DFT results

Task: estimate the DFT (r2SCAN) result for an O atom (bonded to 2 In and 2 Zn; 3.61 Å from the defect) at interstitial H (charge -1; as a hydroxyl; nearest metals In at 2.6 Å, Zn at 2.6 Å, Ga at 2.7 Å, Ga at 2.8 Å and In at 3.0 Å) in InGaZnO4 in the amorphous state (remark: such values missed their lab check; a learned potential made the glass; metals trap two of the electrons, and in HSE06 such forms are almost never as stable as charge +1; includes a lasting rearrangement of the glass).
Answer: ¹⁷O NMR quadrupolar coupling parameter C_Q 1.62 MHz and ηQ 0.60